First-principles data

When In2Ga3As4Sb in R3m is calculated with PET-OMAD-S (machine-learned potential), the V/N is 26 Å³/atom.

We ran GGA-PBEsol on Ga₂NP in R3m, rhombohedral and found that its V/N is 16 Å³/atom.